{"formula": "CrN", "sg": "P63/mmc", "case": "(11-20) surface, 4.0 Å film", "xc": "DFT-LDA", "calculated bandgap energy [eV]": 0.0}
{"formula": "Ca3InN3", "sg": "P63/m", "xc": "HSE06 hybrid DFT", "calculated bandgap energy [eV]": 1.5}